DFT results

α-cristobalite SiO2(101) with 4.9 single silanols per nm², C atom (in a molecule with no bond to the surface; bonded to H and 2 C) of intact adsorbed 2,2,6,6-tetramethyl-3,5-heptanedione (enol), coverage 0.61 per nm² by PBEsol ΔSCF on r²SCAN+rVV10 geometries (remark: its lab check passed, but had no case like this) => C 1s core-level binding energy (CLBE, from the surface's pre-adsorption vacuum level, aligned to one measured peak) 290.27 eV
low-density a-InGaZnO4 model with ρ = 4.75 g·cm⁻³, nearest metal to an H on metal at an O vacancy holding one H (charge -1; with two electrons trapped on metals) by HSE06 ΔSCF on r²SCAN geometries (remark: not checked against measurements; a learned potential made the glass; without the cell's charged background, about 0.2 eV higher per unit of positive charge; most sites may ionize in a larger cell; some sites include a lasting rearrangement of the glass; most sites are probably less stable than at charge +1) => average Ga 2p binding energy shift for 16 sites occupied by Ga, with respect to the Ga average in the defect-free film -0.15 eV, min. ΔBE(Ga 2p) (16 Ga sites, vs. mean Ga BE of the defect-free film) -0.64 eV, ΔBE(Ga 2p) relative to the Ga mean in the defect-free film (max of 16 Ga sites) 0.65 eV